Computed values

DFT-r2SCAN predicts that an In atom (with a share of the trapped electrons; neighbours O at 2.10, 2.20 and 2.29 Å; nearest metal In at 2.74 Å; 4.5 Å from the defect) at interstitial H (charge -1; as a hydroxyl; nearest metals Zn at 2.6 Å, In at 2.7 Å, In at 2.7 Å, Ga at 3.0 Å and Ga at 3.3 Å) in a-InGaZnO₄ at a low density of 5.24 g/cm³ (remark: not checked against measurements; a learned potential made the glass; metals trap two of the electrons, and in HSE06 such forms are almost never as stable as charge +1; includes a lasting rearrangement of the glass; without the cell's charged background, about 0.2 eV higher per unit of positive charge; with the core hole its sign may differ) has an initial-state In 1s core-level binding energy shift relative to the In average in the defect-free film of 0.07 eV and an initial-state indium 1s core-electron binding energy minus that of the same atom without the defect of -0.19 eV.